Calculated properties

compound	symmetry	system	method	result	measured
wurtzite cadmium selenide	#186	-	DFT-r2SCAN	shear modulus 15 GPa; modulus of elasticity in tension 41 GPa	shear modulus 15.3 GPa, Young's modulus 42 GPa
Zr2P	P-62m	(10-10) surface	DFT-r2SCAN	vacuum work function 3.77 eV	-
Ba₂Si₅N₈	#31	-	r²SCAN with the gap of HSE06, with independent particles	largest principal refractive index at 532 nm 2.16	-
Mg₂W₃O₈	#186	-	r²SCAN+U	incompressibility 185 GPa	-
zincblende zinc sulfide	-	-	a thermal average over PBEsol's bands (fitted to HSE06's)	electron conductivity effective mass (HSE06) 0.212 m₀	-
YSc₃O₆	#11	-	r²SCAN+rVV10	net magnetic moment μ 0.00 μB/atom	-
Fe₅Co₂	#166	-	DFT-r2SCAN	Ep,mid/Ep,max of the three principal plasma energies 1; solar absorptance of a flat surface 38 %; T_vis (daylight, 200 nm thick film) 0.00 %; −Re(ε)/Im(ε) at a wavelength of 555 nm 0.01; R(555 nm) 52 %; reflectance contrast between polarisations at 555 nm 1 points	-
B2 NiGa	#221	-	DFT-r2SCAN	net magnetic moment μ 0.00 μB/atom	-
Zn₃MnSe₄	#215	(211) facet	r²SCAN+rVV10	specific surface energy 0.79 J m⁻²	-
PrYCo4	F-43m	(111) surface	DFT-r2SCAN	specific surface energy 1.11 J m⁻²	-
TaMn₃Pd₁₂	#139	-	DFT-r2SCAN	maximum local magnetic moment 4.21 μ_B; magnetization 0.00 T; absolute value of the spin polarization at EF 0.00 %; FM stabilisation energy against the most favourable competing order -29 meV per magnetic atom	-
SrMg4Ge3	P4/mmm	-	DFT-r2SCAN	E_form -0.46 eV per atom	-